Rh6ScAs4 in P-6m2, neutral Rh vacancy (4-fold site), 33-atom host supercell; GGA-PBEsol; density of states within about 0.4 eV of the Fermi level: 0.515 states/eV per atom
Pd3YMg2 in P4/mmm, neutral interstitial O, 24-atom host supercell; GGA-PBEsol; density of states within about 0.4 eV of the Fermi level: 0.380 states/eV per atom
GaAg2Ba4 in R-3m, substitutional Pb impurity at the Ag site, on 1 of 8 sublattice sites; r²SCAN; density of states within about 0.4 eV of the Fermi level: 0.767 states/eV per atom
HgSn3Pb2Te6 in P-1, neutral Sn-on-Te antisite defect (next to 2 Hg, 1 Pb and 3 Sn), 36-atom host supercell; r2SCAN+rVV10; density of states within about 0.4 eV of the Fermi level: 0.272 states/eV per atom
Cu2CaO3 in Pmmn; HISS; density of states within about 0.4 eV of the Fermi level: 0.175 states/eV per atom
MoTiSe3Te in P3m1, neutral Te-on-Se antisite defect (site 3 of 3), 24-atom host supercell; HSE06+D3(BJ); density of states within about 0.4 eV of the Fermi level: 0.200 states/eV per atom
InCuGe2O6 in R3, substitutional Al impurity at the Ge site (site 1 of 2), on 1 of 8 sublattice sites; vdW-DF; density of states within about 0.4 eV of the Fermi level: 0.701 states/eV per atom
Ta3WC2N2 in Pmm2; r²SCAN; density of states within about 0.4 eV of the Fermi level: 0.375 states/eV per atom
LaIr3Rh2 in Cmmm; GGA-PBEsol; density of states within about 0.4 eV of the Fermi level: 1.229 states/eV per atom
Cu2YMg4 in R-3m; r2SCAN+SOC; density of states within about 0.4 eV of the Fermi level: 0.352 states/eV per atom
Al7Cu in Fm-3m, substitutional Ag impurity at the Cu site, doped with 12.5% silver; GGA-PBEsol (remark: doubtful: the k-mesh, or the interpolation on it, may be too coarse); density of states within about 0.4 eV of the Fermi level: 0.376 states/eV per atom
SnAu5As2 in Immm; HSE; density of states within about 0.4 eV of the Fermi level: 0.295 states/eV per atom